Formula; System; Method; Remark; Result
α-cristobalite SiO2(101) with 4.9 single silanols per nm²; "reaction O-Si(nPr)(OMe)2* + H2O → O-Si(nPr)(OH)(OMe)* + MeOH (co-reactant's ligand exchange; following O-H* + Si(nPr)(OMe)3 → O-Si(nPr)(OMe)2* + MeOH; the grafted Si is bonded to one O of the surface), 1.63 nm² cell"; transition-state theory on ωB97M-V//r2SCAN+rVV10 with a CCSD(T) cluster correction; "r2SCAN+rVV10 missed its lab check on barriers; a higher saddle may lie on the way"; "log10(rate/s⁻¹) per free site from the gas at 1 Torr, 100 °C -10.7; log10(rate/s⁻¹) per free site from the gas at 1 Torr, 200 °C -8.3; log10(rate/s⁻¹) per free site from the gas at 1 Torr, 300 °C -6.8; log10(rate/s⁻¹) per free site from the gas at 1 Torr, 400 °C -5.7; log k (base 10, s⁻¹) referenced to the adsorbed state, T = 100 °C -7.4; log k (base 10, s⁻¹) referenced to the adsorbed state, T = 200 °C -3.4"
gaseous AsH2(SiMe3); name: (trimethylsilyl)arsine; ωB97M-V without VV10//ωB97X-D3(BJ); -; net dipole moment 1.44 D
COS on bare CoSi₂(111) terminated by a Si-Co-Si trilayer; adsorbed without dissociation, 0.91/nm²; r2SCAN+rVV10; "not checked against measurements; at best metastable, as a reacted form is lower in r2SCAN+rVV10"; binding energy to the surface (negative if bound) -1.34 eV
3-layer stack of BN in Ab Bc Ca stacking; stacking listed bottom to top, anions in uppercase; optB86b-vdW; not checked against measurements; "⟨φ⟩_2 − ⟨φ⟩_1 (layer averages of the electrostatic potential at the atoms, numbered from the lowest layer) 161.9 mV; ⟨φ⟩_3 − ⟨φ⟩_2 (layer averages of the electrostatic potential at the atoms, numbered from the lowest layer) 119.0 mV"
unsupported 5-cation-layer (111) slab cleaved from ferroelectric o-ZrO₂ (Pca21); c as polar axis, peroxo groups on both surfaces from 1 additional O per 46 Å² on each; r2SCAN+rVV10; not checked against measurements; E(parent bulk) − E(monoclinic P21/c bulk) 34.8 meV per cation
the aqueous cleavage of the Si-Si bond of SiH3-SiH3 (a cluster model of silicon) by NH3; 3 further explicit waters, etchant at 1 mol/L, direct path with no adduct; PBE0-D3(BJ)/SMD//B3LYP-D4; this method missed its lab check; "maximum Gibbs energy rise from the reactants or any minimum to a later transition state at 25 °C 144.9 kJ/mol; log₁₀(k_TST/s⁻¹) per bond (25 °C, [etchant] = 1 M) -12.6"
baddeleyite-type hafnia; W incorporated on the Hf sublattice (WHf), M_tot = 1 μ_B at q = +1, M_tot = 2 μ_B at q = 0; r2SCAN; such barriers missed their lab check, and real ones can be far lower; "Eb,n (classical, CC diagram, q = +1 before capture) 0.23 eV; non-radiative electron-capture barrier by Marcus theory, starting from charge state +1 0.22 eV"
amorphous oxide with a metal composition of In:Ga:Zn = 4:1:1; "O atom (bonded to 2 In, 1 Ga and 1 Zn; 3.87 Å from the defect) at interstitial H (charge -1; as H on metal; nearest metals In at 1.7 Å, In at 2.1 Å, In at 3.1 Å, Ga at 3.2 Å and Ga at 3.4 Å)"; LAK on r2SCAN geometries; "such values missed their lab check; a learned potential made the glass; usually not the lowest form at this charge"; ¹⁷O NMR quadrupolar coupling parameter C_Q 2.10 MHz
the gas-phase dissociation TeEtF⁻ → TeF⁻ + C2H5; -; ωB97M-V//ωB97X-D3(BJ); not checked against measurements; fragmentation energy at 0 K 1.06 eV
the gas-phase dissociative ionization e⁻ + Mo(dmae)2 → Mo(dmae) + dmae⁺ (rearranged) + 2 e⁻; dmae: 2-dimethylaminoethoxo; B2GP-PLYP-D3(BJ)//ωB97X-D3(BJ); "not checked against measurements; a ground state's spin is unsure"; thermochemical threshold at 0 K 10.12 eV
Mo(110) with one threefold-site O atom per two top-layer Mo atoms (2×1 periodicity); "C atom (bonded to 3 H and N; one of 8 alike) of intact adsorbed Sn(NMe2)4, θ = 0.89 nm⁻²"; RPBE ΔSCF on r2SCAN+rVV10 geometries; "its lab check passed, but had no case like this; the hole is probably overscreened in this small cell; a charge-transfer final state, so the main line may lie higher"; binding energy Eb of the carbon 1s level with respect to the Fermi energy after calibration to one experimental line 285.90 eV
SiH4 adsorbed on a free monolayer of WS2; coverage 0.72 per nm², intact; RPA+rSE@PBEsol//r2SCAN+rVV10; not checked against measurements; binding energy to the surface (negative if bound) -0.18 eV